r2SCAN meta-GGA predicts that a (010) slab of CoFe2S3 (cobalt iron sulfide) (Imm2) has a surface energy of 0.51 J/m^2.

r2SCAN meta-GGA gives α-Ti3SiC2(10-12) surface a surface energy of 2.59 J/m^2.

GGA-PBEsol predicts that Cs2GeO3(12-30) surface (P6_3) has a surface energy of 0.18 J/m^2.

GGA-PBEsol predicts that a (110) slab of Mg3GaO (magnesium gallium oxide) (Pm-3m) has a surface energy of 0.94 J/m^2.

r2SCAN meta-GGA gives a (201) slab of Ta2N (tantalum nitride) (P4_2/mnm) a surface energy of 2.61 J/m^2.

r2SCAN meta-GGA gives hexagonal CdSe(10-10) surface a surface energy of 0.33 J/m^2.

r²SCAN+rVV10 gives CrVO2(OH)2(101) surface (Pmn2_1) a surface energy of 1.39 J/m^2.

r2SCAN meta-GGA gives orthorhombic perovskite CaCoO3(021) surface a surface energy of 1.02 J/m^2.

r2SCAN meta-GGA gives the (116) surface of Li2Ba3Te2F4 (I4/mmm) a surface energy of 0.50 J/m^2.

r2SCAN meta-GGA predicts that the (10-11) surface of La9Al5S21 (R3) has a surface energy of 0.71 J/m^2.

r2SCAN meta-GGA gives a (0001) slab of KNbS2 (potassium niobium sulfide) (P6_3/mmc) (remark: may be polar) a surface energy of 1.17 J/m^2.

r2SCAN meta-GGA gives a (221) slab of ScGe3 (scandium germanide) (Pm-3m) a surface energy of 0.45 J/m^2.

r2SCAN meta-GGA predicts that intermetallic TiPdPb(113) surface (Fmm2) (remark: may be polar) has a surface energy of 1.35 J/m^2.

r2SCAN meta-GGA predicts that MgBeSiO4(100) surface (Pnma) has a surface energy of 0.99 J/m^2.

r²SCAN+U gives the (110) surface of Pb2WO5 (C2/m) a surface energy of 0.31 J/m^2.

r2SCAN meta-GGA gives CsDySb2Te5(100) surface (Pnma) a surface energy of 0.26 J/m^2.

r2SCAN meta-GGA predicts that a (110) slab of V2MoSi (vanadium molybdenum silicide) (P4_2/mmc) has a surface energy of 2.93 J/m^2.

r2SCAN meta-GGA gives the (11-21) surface of Bi2Ti2O7 (P32) a surface energy of 0.88 J/m^2.

r2SCAN meta-GGA gives the (21-1) surface of HfTi2O6 (P21/c) a surface energy of 0.92 J/m^2.

r²SCAN+rVV10 predicts that PbBiTeI3(100) surface (P-4m2) has a surface energy of 0.27 J/m^2.

r2SCAN meta-GGA gives a (30-34) slab of Zr6BeB11 (zirconium beryllium boride) (P-62m) a surface energy of 3.13 J/m^2.

r2SCAN meta-GGA gives BeAlAsTe(10-16) surface (P6_3mc) (remark: may be polar) a surface energy of 0.82 J/m^2.

r2SCAN meta-GGA predicts that WSiO5(100) surface (Pnma) has a surface energy of 1.25 J/m^2.

r2SCAN meta-GGA predicts that Mg4Si6O6N6Te(100) surface (P-43m) (remark: may be polar) has a surface energy of 1.95 J/m^2.

r²SCAN+rVV10 predicts that the (122) surface of MgInSbSe (Pmn21) has a surface energy of 0.56 J/m^2.

r2SCAN meta-GGA gives the (101) surface of Cu2HgSiS4 (I-4) a surface energy of 0.39 J/m^2.

r2SCAN meta-GGA predicts that InGa2AlBi2Sb2(01-12) surface (R3m) has a surface energy of 0.53 J/m^2.

r²SCAN+rVV10 predicts that a (0001) slab of KNaCu6S4 (potassium sodium copper sulfide) (P-3m1) has a surface energy of 0.27 J/m^2.

r²SCAN+rVV10 predicts that Ta4SiAs3(013) surface (Pmm2) has a surface energy of 2.12 J/m^2.

r2SCAN meta-GGA predicts that intermetallic Au2Be3(001) surface (Cmcm) has a surface energy of 1.17 J/m^2.

r2SCAN meta-GGA predicts that intermetallic Mg5Cd2Ga(001) surface (I4/mcm) has a surface energy of 0.65 J/m^2.

r²SCAN+rVV10 predicts that ordered MgTe0.5Se0.5(11-20) surface (P6_3/mmc) has a surface energy of 0.63 J/m^2.